DFT results

Within HSE06 hybrid DFT, the (010) surface of In2Al3As5 in Cm (8.3 Å film) is found to have a mean nearest-neighbour distance of 2.477 Å, a z_max − z_min of the slab's atomic positions of 6.907 Å and a shortest interatomic contact of 2.420 Å.
Within optB88-vdW, Li_Mg in tetragonal BaMg2Ge2 (barium magnesium germanide) in #139 (1 in 10) is found to have a substitution energy of -0.24 eV.